First-principles data

| formula | symmetry | case | functional | remark | formation energy ΔEf with the Fermi level at the center of the bandgap [eV] |
|---|---|---|---|---|---|
| calcium ferrite-type Al2MgO4 | - | Al self-interstitial (Al_i), at the allowed chemical potentials that minimize its formation energy | r2SCAN with HSE06 band edges | further charges may be stable | 4.43 |
| TiAl4O8 | C2/m | F dopant on an O site (F_O), Wyckoff position 4i (0.17, 0, 0.23), at the chemical potential limit that most favours the defect | r2SCAN with HSE06 band edges | further charges may be stable; Its formation energy is below zero at every Fermi level, so either the crystal takes up this defect in bulk, or a competing phase that would limit it isn't listed | -1.61 |
| ordered ZnTe0.75Se0.25 | P-43m | N dopant on a Te site (N_Te), at the allowed chemical potentials that minimize its formation energy | r2SCAN+rVV10 with HSE06 band edges | - | 1.55 |
| MoN2 | P63/mmc | N vacancy (V_N), assuming phase equilibrium with the bulk decomposition products | r2SCAN with HSE06 band edges | - | 2.40 |